First-principles data

a-In–Ga–Zn–O with cation ratio In:Ga:Zn = 2:1:2, O atom (bonded to 2 In and 2 Zn at 2.03 to 2.25 Å), no defects, quench #4 / r2SCAN (remark: such values missed their lab check; a learned potential made the glass; the sign means little, as η is near 1) / ¹⁷O quadrupole coupling C_Q (eQV_zz/h) 3.27 MHz / EFG asymmetry parameter η 0.93
In-Ga-O in the amorphous phase (In:Ga at. ratio 1:1), O atom (bonded to 2 In and 2 Ga; 3.54 Å from the defect) at an O vacancy (charge 0; the missing O was bonded to 3 In and 1 Ga; nearest metals Ga at 1.8 Å, In at 1.8 Å, In at 2.2 Å, In at 2.5 Å and Ga at 3.3 Å) / r2SCAN (remark: such values missed their lab check; a learned potential made the glass) / ¹⁷O quadrupole coupling C_Q (eQV_zz/h) 3.59 MHz / EFG asymmetry parameter η 0.51
In2O3 in the amorphous state, O atom (bonded to 4 In; 3.25 Å from the defect) at an O vacancy (charge 0; the missing O was bonded to 3 In; nearest metals In at 1.8 Å, In at 1.8 Å, In at 2.5 Å, In at 3.4 Å and In at 3.7 Å) / LAK on r2SCAN geometries (remark: such values missed their lab check; a learned potential made the glass) / ¹⁷O quadrupole coupling C_Q (eQV_zz/h) -2.29 MHz
InGaZnO4 (amorphous, low density, 5.53 g/cm³), O atom (bonded to 1 In, 2 Ga and 1 Zn; 3.73 Å from the defect) at interstitial H (charge -1; as a hydroxyl; nearest metals Zn at 2.4 Å, Zn at 2.5 Å, Zn at 2.6 Å, In at 3.3 Å and Ga at 3.4 Å) / r2SCAN (remark: such values missed their lab check; a learned potential made the glass; it may ionize in a larger cell; metals trap two of the electrons, and in HSE06 such forms are almost never as stable as charge +1; includes a lasting rearrangement of the glass) / ¹⁷O quadrupole coupling C_Q (eQV_zz/h) 2.67 MHz / EFG asymmetry parameter η 0.46
a-In–Ga–Zn–O with cation ratio In:Ga:Zn = 5:1:3, O atom (bonded to 1 In and 3 Zn; 3.04 Å from the defect) at an O vacancy (charge 0; the missing O was bonded to 2 In, 1 Ga and 1 Zn; nearest metals Ga at 1.8 Å, In at 2.1 Å, In at 2.1 Å, Zn at 2.5 Å and Ga at 3.5 Å) / r2SCAN (remark: such values missed their lab check; a learned potential made the glass) / ¹⁷O quadrupole coupling C_Q (eQV_zz/h) -1.74 MHz / EFG asymmetry parameter η 0.88
amorphous In-Ga-Zn oxide (In:Ga:Zn = 2:1:1), O atom (bonded to 2 In, 1 Ga and 1 Zn; 2.88 Å from the defect) at interstitial H (charge +1; as a hydroxyl; nearest metals Zn at 2.4 Å, Ga at 2.5 Å, In at 2.6 Å, In at 2.7 Å and In at 2.7 Å) / HSE06 on r2SCAN geometries (remark: such values missed their lab check; a learned potential made the glass; the sign means little, as η is near 1) / ¹⁷O quadrupole coupling C_Q (eQV_zz/h) -2.35 MHz
amorphous In-Ga-Zn oxide (In:Ga:Zn = 1:3:2), O atom (bonded to 1 In and 2 Ga; 3.23 Å from the defect) at interstitial H (charge +1; as a hydroxyl; nearest metals Ga at 2.4 Å, Ga at 2.5 Å, Ga at 2.5 Å, Ga at 2.7 Å and In at 3.2 Å) / LAK on r2SCAN geometries (remark: such values missed their lab check; a learned potential made the glass) / ¹⁷O quadrupole coupling C_Q (eQV_zz/h) 5.40 MHz
a-In–Ga–Zn–O with cation ratio In:Ga:Zn = 3:1:2, O atom (bonded to 1 In, 1 Ga and 1 Zn; 1.64 Å from the defect) at interstitial H (charge +1; as a hydroxyl; nearest metals Ga at 2.4 Å, In at 2.6 Å, In at 2.6 Å, Zn at 2.7 Å and In at 2.8 Å) / r2SCAN (remark: such values missed their lab check; a learned potential made the glass) / ¹⁷O quadrupole coupling C_Q (eQV_zz/h) 4.25 MHz / EFG asymmetry parameter η 0.25
a-In–Ga–Zn–O with cation ratio In:Ga:Zn = 1:3:6, O atom (bonded to 2 Ga and 1 Zn; 3.73 Å from the defect) at an O vacancy (charge +2; the missing O was bonded to 1 Ga and 2 Zn; nearest metals Ga at 1.8 Å, Zn at 2.6 Å, Zn at 3.0 Å, Zn at 3.3 Å and Zn at 3.5 Å) / HSE06 on r2SCAN geometries (remark: such values missed their lab check; a learned potential made the glass; includes a lasting rearrangement of the glass) / ¹⁷O quadrupole coupling C_Q (eQV_zz/h) 6.13 MHz
a-In–Ga–Zn–O with cation ratio In:Ga:Zn = 4:1:1, O atom (bonded to 1 In and 2 Ga at 1.81 to 2.35 Å), no defects, quench #2 / r2SCAN (remark: such values missed their lab check; a learned potential made the glass) / ¹⁷O quadrupole coupling C_Q (eQV_zz/h) 4.71 MHz / EFG asymmetry parameter η 0.81
amorphous In-Ga-Zn oxide (In:Ga:Zn = 3:1:1), O atom (bonded to 3 In and 1 Ga; 3.30 Å from the defect) at an O vacancy (charge 0; the missing O was bonded to 2 In and 1 Ga; nearest metals Ga at 1.6 Å, In at 1.9 Å, In at 2.6 Å, In at 3.5 Å and In at 3.7 Å) / HSE06 on r2SCAN geometries (remark: such values missed their lab check; a learned potential made the glass; it may ionize in a larger cell; the sign means little, as η is near 1) / ¹⁷O quadrupole coupling C_Q (eQV_zz/h) 2.50 MHz
In-Zn-O in the amorphous phase (In:Zn at. ratio 5:1), O atom (bonded to 4 In; 3.73 Å from the defect) at interstitial H (charge -1; as a hydroxyl; nearest metals Zn at 2.1 Å, In at 2.5 Å, In at 2.5 Å, In at 2.6 Å and In at 3.2 Å) / LAK on r2SCAN geometries (remark: such values missed their lab check; a learned potential made the glass; it may ionize in a larger cell; metals trap two of the electrons, and in HSE06 such forms are almost never as stable as charge +1) / ¹⁷O quadrupole coupling C_Q (eQV_zz/h) 1.18 MHz
amorphous In-Ga-Zn oxide (In:Ga:Zn = 1:2:1), O atom (bonded to 2 In and 1 Zn; 2.92 Å from the defect) at an O vacancy holding two H (charge +2; as one H on metal and a hydroxyl; the missing O was bonded to 1 Ga and 3 Zn; nearest metals Zn at 1.8 Å, Zn at 1.9 Å, Zn at 2.1 Å, Ga at 2.4 Å and In at 3.4 Å) / HSE06 on r2SCAN geometries (remark: such values missed their lab check; a learned potential made the glass) / ¹⁷O quadrupole coupling C_Q (eQV_zz/h) 6.06 MHz
a-In–Ga–Zn–O with cation ratio In:Ga:Zn = 4:2:3, O atom (neighbours Ga at 1.90 Å (which has 4 O), Ga at 1.99 Å (4 O), In at 2.19 Å (5 O), In at 2.54 Å (5 O); 2.11 Å from the defect) at an O vacancy (charge +2; the missing O was bonded to 3 In; nearest metals In at 2.3 Å, In at 2.4 Å, In at 2.7 Å, Ga at 3.0 Å and Zn at 3.1 Å) / HSE06 on r2SCAN geometries (remark: such values missed their lab check; a learned potential made the glass; includes a lasting rearrangement of the glass; the sign means little, as η is near 1) / ¹⁷O quadrupole coupling C_Q (eQV_zz/h) -3.01 MHz / EFG asymmetry parameter η 0.90
Ga-Zn-O in the amorphous phase (Ga:Zn at. ratio 5:1), O atom (bonded to 3 Ga; 3.73 Å from the defect) at interstitial H (charge -1; as a hydroxyl; nearest metals Zn at 2.4 Å, Ga at 2.4 Å, Ga at 2.9 Å, Ga at 3.1 Å and Ga at 3.6 Å) / HSE06 on r2SCAN geometries (remark: such values missed their lab check; a learned potential made the glass; metals trap two of the electrons, and in HSE06 such forms are almost never as stable as charge +1; includes a lasting rearrangement of the glass) / ¹⁷O quadrupole coupling C_Q (eQV_zz/h) 5.60 MHz
a-In–Ga–Zn–O with cation ratio In:Ga:Zn = 5:1:6, O atom (bonded to 1 In, 1 Ga and 2 Zn at 1.84 to 2.38 Å), no defects, quench #1 / r2SCAN (remark: such values missed their lab check; a learned potential made the glass) / ¹⁷O quadrupole coupling C_Q (eQV_zz/h) -3.66 MHz / EFG asymmetry parameter η 0.17